| formula | space group | system | method | remark | ΔE$_f$ [eV] |
|---|---|---|---|---|---|
| Ba$_2$ZrSnO$_6$ | Fm$\bar{3}$m | neutral antisite zirconium on the tin sublattice, 40-atom cell, chemical potentials of the pure elements | HSE06 hybrid DFT | doubtful: it includes the strain energy of another functional's geometry | -5.62 |
| ordered Hf$_{0.5}$Ti$_{0.5}$O$_2$ | Pnc2 | neutral antisite hafnium on the titanium sublattice, 24-atom cell, chemical potentials of the pure elements | DFT-LDA | doubtful: it includes the strain energy of another functional's geometry | -1.42 |
| Ge6STe5 | P1 | neutral Te-on-Ge antisite (site 5 of 6), 24-atom cell, from the pure elements | r2SCAN meta-GGA | doubtful: it includes the strain energy of another functional's geometry | 1.14 |
| MnAu$_2$Al | P4/mmm | neutral gold-site vacancy, 32-atom cell, chemical potentials of the pure elements | HSE06 hybrid DFT | not the ground state; doubtful: it includes the strain energy of another functional's geometry | 0.83 |
| MgIrO$_4$ | P2$_1$/c | neutral antisite magnesium on the iridium sublattice, 24-atom cell, chemical potentials of the pure elements | DFT (PBEsol) | - | 0.20 |
| WSTe | P$\bar{6}$m2 | neutral hydrogen in an interstitial position, 24-atom cell, chemical potentials of the pure elements | rVV10 | - | 0.35 |
| Sr$_2$MgPt$_4$Ga$_3$ | P$\bar{4}$m2 | neutral antisite platinum on the magnesium sublattice, 40-atom cell, chemical potentials of the pure elements | r²SCAN+SOC | doubtful: it includes the strain energy of another functional's geometry | 0.71 |
| SnPbS$_2$ | Pmmm | neutral antisite tin on the lead sublattice (site 1 of 2), 24-atom cell, chemical potentials of the pure elements | WC | doubtful: it includes the strain energy of another functional's geometry | 0.24 |
| CdIn2S2Se2 | C2 | neutral Cd vacancy, 35-atom cell, from the pure elements | HSE06 hybrid DFT | doubtful: it includes the strain energy of another functional's geometry | 4.23 |
| Cd$_5$ZnSe$_3$Te$_3$ | P3m1 | neutral selenium-site vacancy (site 2 of 3), 36-atom cell, chemical potentials of the pure elements | DFT-LDA | doubtful: it includes the strain energy of another functional's geometry | 3.67 |
| ordered ZrIn$_{0.5}$Al$_{0.5}$ | P4/mmm | neutral zirconium-site vacancy, 32-atom cell, chemical potentials of the pure elements | DFT (PBEsol) | - | 1.98 |
| Fr$_2$PtH$_4$ | I4/mmm | neutral hydrogen-site vacancy, 28-atom cell, chemical potentials of the pure elements | r2SCAN meta-GGA | - | 1.44 |